Calculated properties

Q: What does r2SCAN+D3(BJ) give for AsPTe$_3$ (space group Cm)?
A: The density is 5.743 g cm⁻³, the nearest-neighbor distance averaged over all atoms is 2.634 Å, the lattice parameter along the a axis is 14.51 Å, the cell length b is 3.939 Å, the c-axis length is 9.911 Å and the β (conventional cell) is 93.93 °.